compound  system  theory  remark  result
amorphous Ga-Zn oxide (Ga:Zn = 2:1)  Zn atom (bonded to 4 O; 3.92 Å from the defect) at interstitial H (charge -1; as a hydroxyl; nearest metals Ga at 2.4 Å, Ga at 2.4 Å, Ga at 2.7 Å, Zn at 2.8 Å and Ga at 3.1 Å)  DFT (r2SCAN)  such values missed their lab check; a learned potential made the glass; metals trap two of the electrons; includes a lasting rearrangement of the glass  ⁶⁷Zn NQCC (C_Q) -11.6 MHz; quadrupolar asymmetry 0.64
amorphous Ga-Zn-O with Ga:Zn = 1:5  Zn atom (bonded to 3 O and 1 H; to 5 O without the defect; 1.68 Å from the defect) at an O vacancy holding two H (charge 0; as two H on metals; the missing O was bonded to 1 Ga and 3 Zn; nearest metals Ga at 1.6 Å, Zn at 2.1 Å, Zn at 2.2 Å, Zn at 3.0 Å and Zn at 3.5 Å)  HSE06 on r2SCAN geometries  such values missed their lab check; a learned potential made the glass; includes a lasting rearrangement of the glass  ⁶⁷Zn NQCC (C_Q) -24.2 MHz
amorphous Ga-Zn-O with Ga:Zn = 1:2  Zn atom (bonded to 4 O at 1.91 to 2.07 Å), pristine structure from quench run 4  DFT (r2SCAN)  such values missed their lab check; a learned potential made the glass  ⁶⁷Zn NQCC (C_Q) 31.7 MHz; quadrupolar asymmetry 0.24
amorphous In-Zn-O with In:Zn = 1:3  Zn atom (bonded to 4 O at 1.92 to 2.00 Å) (the higher in coupling of 2 such), pristine structure from quench run 7  DFT (r2SCAN)  such values missed their lab check; a learned potential made the glass  ⁶⁷Zn NQCC (C_Q) 16.9 MHz; quadrupolar asymmetry 0.69
amorphous In-Zn-O with In:Zn = 1:5  Zn atom (bonded to 4 O; 3.64 Å from the defect) at an O vacancy holding one H (charge +1; as H on metal; the missing O was bonded to 4 Zn; nearest metals Zn at 1.9 Å, Zn at 2.0 Å, Zn at 2.1 Å, Zn at 3.1 Å and Zn at 3.1 Å)  LAK on r2SCAN geometries  such values missed their lab check; a learned potential made the glass  ⁶⁷Zn NQCC (C_Q) 29.7 MHz
a-In–Ga–Zn–O with cation ratio In:Ga:Zn = 1:4:1  Zn atom (bonded to 4 O; 2.86 Å from the defect) at interstitial H (charge -1; as H on metal; nearest metals Ga at 1.6 Å, Zn at 2.4 Å, Ga at 2.8 Å, Zn at 2.9 Å and Ga at 3.0 Å)  LAK on r2SCAN geometries  such values missed their lab check; a learned potential made the glass; usually not the lowest form at this charge  ⁶⁷Zn NQCC (C_Q) 20.6 MHz
amorphous In-Zn-O with In:Zn = 1:1  Zn atom (bonded to 4 O; 3.45 Å from the defect) at interstitial H (charge +1; as a hydroxyl; nearest metals In at 2.6 Å, In at 2.7 Å, In at 2.7 Å, In at 2.8 Å and In at 2.9 Å)  LAK on r2SCAN geometries  such values missed their lab check; a learned potential made the glass  ⁶⁷Zn NQCC (C_Q) 18.1 MHz
amorphous In-Zn-O with In:Zn = 1:2  Zn atom (bonded to 4 O and 1 H; to 4 O without the defect; 1.93 Å from the defect) at interstitial H (charge -1; as H on metal; nearest metals Zn at 1.9 Å, In at 1.9 Å, Zn at 1.9 Å, Zn at 3.2 Å and Zn at 3.2 Å)  DFT (r2SCAN)  such values missed their lab check; a learned potential made the glass; usually not the lowest form at this charge; includes a lasting rearrangement of the glass; the sign means little, as η is near 1  ⁶⁷Zn NQCC (C_Q) 30.9 MHz; quadrupolar asymmetry 0.91
a-In–Ga–Zn–O with cation ratio In:Ga:Zn = 2:1:3  Zn atom (bonded to 4 O; 2.96 Å from the defect) at interstitial H (charge -1; as H on metal; nearest metals Ga at 1.6 Å, In at 1.9 Å, Zn at 2.7 Å, Zn at 3.0 Å and Ga at 3.2 Å)  LAK on r2SCAN geometries  such values missed their lab check; a learned potential made the glass; usually not the lowest form at this charge; the sign means little, as η is near 1  ⁶⁷Zn NQCC (C_Q) 10.5 MHz
am-InGaZnO<sub>4</sub>  Zn atom (bonded to 4 O; 2.45 Å from the defect) at an O vacancy (charge +2; the missing O was bonded to 1 In, 1 Ga and 2 Zn; nearest metals Zn at 1.9 Å, Ga at 2.0 Å, Zn at 2.4 Å, In at 2.5 Å and Ga at 3.2 Å)  DFT (r2SCAN)  such values missed their lab check; a learned potential made the glass  ⁶⁷Zn NQCC (C_Q) -27.5 MHz; quadrupolar asymmetry 0.87
a-In–Ga–Zn–O with cation ratio In:Ga:Zn = 1:3:6  Zn atom (neighbours O at 1.90, 1.91, 1.98 and 2.06 Å; nearest metal Ga at 2.87 Å; 2.47 Å from the defect) at an O vacancy (charge +2; the missing O was bonded to 1 In and 3 Zn; nearest metals Zn at 2.0 Å, Zn at 2.0 Å, In at 2.4 Å, Zn at 2.5 Å and Zn at 2.9 Å)  LAK on r2SCAN geometries  such values missed their lab check; a learned potential made the glass  ⁶⁷Zn NQCC (C_Q) 24.1 MHz; quadrupolar asymmetry 0.29